Simulation summary

According to PBEsol, InB2P2As in P3m1, No. 156 has a θD from the mean sound velocity of 394.5 K. According to r2SCAN, Ag5Au3CuSn2 in Cm, No. 8 (remark: doubtful: the cell and its end members may not have kept one structure) has a ΔH_mix relative to Au8CuSn2 (C2/m) and Ag8CuSn2 (C2/m) of 2.306 meV per atom. At the vdW-DF level, a neutral Co-on-Ta antisite in TaCoSi in Pnma (24-atom cell) shows a DOS near EF (about ±0.4 eV) of 0.626 states/eV per atom, a spin polarization near EF of -1.90 %, a total magnetization of the cell of 1.588 Bohr magnetons and a largest atomic spin magnetic moment of 0.956 Bohr magnetons. According to HSE06, MgPd3P in P-1, No. 2 has a DOS near EF (about ±0.4 eV) of 0.309 states/eV per atom. According to PBEsol, WTi5C4Si2 in P3m1, No. 156 has a DOS near EF (about ±0.4 eV) of 0.306 states/eV per atom. At the HSE06 level, V_{S}^0 (site 5 of 6) in ordered Hg0.5Zn0.5S in Pm, No. 6 (24-atom cell) shows a computed largest gap near EF of 1.360 eV and a computed energy of the lowest unoccupied state relative to the highest occupied state of 1.360 eV. According to LDA, CdSnSCl2 in Cmcm, No. 63 has a CBM effective mass of 0.42 m_e. At the r2SCAN level, WCo in R-3m shows a DOS near EF (about ±0.2 eV) of 0.765 states/eV per atom, a Fermi-surface average of vF of 4.910 10⁵ m/s, a spin polarization near EF of -8.75 % and a largest atomic spin magnetic moment of 1.677 Bohr magnetons. At the HSE12 level, Ag_{Cu} (site 2 of 5) in SrZrCu10 in Pmmm, No. 47 (1 in 20) shows a DOS near EF (about ±0.4 eV) of 0.366 states/eV per atom. According to PBEsol, the (110) surface plane of TiMn2Al in Fm-3m, No. 225 (6.2 Å film) (remark: doubtful) has a computed electronic band gap of 0.00 eV. According to PBEsol, Ag2AlGaTe4 in I-4, No. 82 has a formation enthalpy of -0.26 eV per atom. At the rev-vdW-DF2 level, the (100) surface plane of SrMgGaGe2 in I-4m2, No. 119 (4.3 Å film) (remark: doubtful: it includes the strain energy of another functional's geometry) shows a surface energy of 0.81 J/m².